{"compound": "monoclinic intermetallic Sc6Ag5Bi", "space_group": "C2/m, #12", "system": "Nb_Sc center (next to 6 Ag, 2 Bi and 6 Sc), 1/12 substitution", "method": "r2SCAN meta-GGA", "lattice constant a [Å]": 8.422, "unit cell dimension b [Å]": 14.70, "lattice parameter c [Å]": 4.850, "average distance from the dopant site to its 14 nearest neighbors [Å]": 3.200, "change in average atomic volume [%]": -1.319}
{"compound": "TiCrAlC", "space_group": "P-6m2", "system": "(11-20) surface, 7.3 Å film", "method": "DFT (PBEsol)", "γ_surf [J/m2]": 2.68}
{"compound": "trigonal intermetallic RhCoCu2Al6", "space_group": "P3m1, #156", "method": "PET-OMat-S (machine-learned potential)", "arithmetic mean of the Voigt and Reuss shear moduli [GPa]": 64.22, "Hill Young's modulus E_H [GPa]": 163.0, "C11 [GPa]": 201.5, "C12 [GPa]": 88.80, "C13 [GPa]": 61.05, "C33 [GPa]": 234.0}
{"compound": "ScMnRuSi2", "space_group": "I-4m2", "system": "(100) surface, 5.8 Å film", "method": "r2SCAN+rVV10", "remark": "doubtful: it includes the strain energy of another functional's geometry", "γ_surf [J/m2]": 2.37}
{"compound": "β-molybdenum diboride", "space_group": "R-3m, #166", "system": "Cl_B center (site 2 of 2), 1/16 substitution", "method": "OFR2", "density of states within about 0.4 eV of the Fermi energy [states/eV per atom]": 0.290}
{"compound": "tetragonal BaMnRhP2 (barium manganese rhodium phosphide)", "space_group": "I-4m2, #119", "system": "(100) surface plane, 3.9-Å-thick slab", "method": "HSE06 hybrid DFT", "density of states within about 0.2 eV of the Fermi energy [states/eV per atom]": 0.322, "spin polarization ratio near the Fermi energy [%]": -30.98, "maximum local spin moment [μ_B]": 3.946}
{"compound": "cubic Cu12Al3Ge (copper aluminum germanide)", "space_group": "Im-3m, #229", "method": "vdW-DF3-opt2", "remark": "doubtful: it includes the strain energy of another functional's geometry", "enthalpy of mixing ΔH_mix from the Pm-3m end members Cu3Ge and Cu3Al [meV/atom]": 2.336}
{"compound": "rhombohedral Y8GaTe4S3", "space_group": "R-3m, #166", "system": "P_Te center (site 1 of 2), 1/8 substitution", "method": "DFT-LDA", "density of states within about 0.4 eV of the Fermi energy [states/eV per atom]": 0.394}
{"compound": "tetragonal Ta4N5 (tantalum nitride)", "space_group": "I4/m, #87", "method": "r2SCAN meta-GGA", "density of states within about 0.4 eV of the Fermi energy [states/eV per atom]": 0.177}
{"compound": "Pd5AgSn3", "space_group": "P63/mcm", "method": "DFT (PBEsol)", "bulk modulus B_0 [GPa]": 154}
{"compound": "tetragonal intermetallic TiAu2", "space_group": "I4/mmm, #139", "system": "Sn_Ti center, 11.1% Sn substitution", "method": "DFT (PBEsol)", "density of states within about 0.4 eV of the Fermi energy [states/eV per atom]": 0.695, "spin polarization ratio near the Fermi energy [%]": 16.15, "net μ_spin per cell [μ_B]": 2.09, "maximum local spin moment [μ_B]": 0.247}
{"compound": "trigonal intermetallic Ru5Co", "space_group": "P-3m1, #164", "system": "Cu_Co center, 25% Cu substitution", "method": "PBEsol+DMFT", "long-time d-shell moment in the paramagnet (maximum over sites) [μ_B]": 0.628, "maximum instantaneous local moment of a d shell [μ_B]": 1.641}
{"compound": "tetragonal ordered Sn0.5Ge2.5N4", "space_group": "I-4, #82", "system": "V_Ge (q = 0) center (site 2 of 2), simulation box of 28 atoms", "method": "HSE06 hybrid DFT", "calculated maximum bandgap in the neighbourhood of the Fermi energy [eV]": 1.570, "calculated highest occupied to lowest unoccupied eigenvalue gap [eV]": 1.570, "net μ_spin per cell [μ_B]": 4, "maximum local spin moment [μ_B]": 0.572}
{"compound": "tetragonal intermetallic AgCu9(110) slab", "space_group": "P4/mmm, #123", "system": "3.7-Å-thick slab", "method": "r2SCAN meta-GGA", "remark": "doubtful", "density of states within about 0.2 eV of the Fermi energy [states/eV per atom]": 0.222}
{"compound": "Ba3Hf3As2P4", "space_group": "P-1", "method": "DFT (PBEsol)", "volume per atom [A^3/atom]": 24.2}
{"compound": "orthorhombic intermetallic Be2Hf", "space_group": "Cmmm, #65", "method": "HSE06 hybrid DFT", "volume per atom [A^3/atom]": 13.1}